Task: estimate the DFT-HSE06 result for monoclinic C<sub>3</sub>Lu<sub>2</sub>Y<sub>2</sub> in C2, #5.
Answer: theoretical band gap 1.1 eV